First-principles data

Crystal & Symmetry & Case & Method & Remark & Result \\
\hline
stibiocolumbite (NbSbO$_{4}$) & - & - & r2SCAN & - & formation energy from the elements -2.30 eV per atom \\
rhombohedral InHf$_{3}$S$_{6}$(0001) slab & R$\bar{3}$m & - & r2SCAN+rVV10 & - & specific surface energy 0.16 J/m2 \\
rhombohedral Sr$_{2}$Mg$_{2}$As$_{2}$Se & R$\bar{3}$m & - & r2SCAN & - & shear elastic modulus 36 GPa; E 88 GPa \\
trigonal Al$_{7}$Cr$_{3}$Te$_{14}$ & P$\bar{3}$ & - & r2SCAN+rVV10 & the magnetic order is undecided & magnetization M 0.46 μ_B/atom \\
rhombohedral LuGeSe$_{3}$ & R$\bar{3}$ & neutral vacant Se site, Se-rich & HSE06+D3 & - & formation enthalpy 2.63 eV \\
cubic Ti$_{4}$Ge$_{3}$ & I$\bar{4}$3d & - & PBEsol & - & atomic volume 15.9 A^3/atom \\
monoclinic CaLaCuGaO$_{5}$ & Cm & - & HSE06 & - & calculated direct band gap 3.65 eV \\
monoclinic KSc$_{21}$Te$_{32}$ & P2/m & - & r2SCAN+rVV10 & - & formation energy from the elements -1.42 eV per atom \\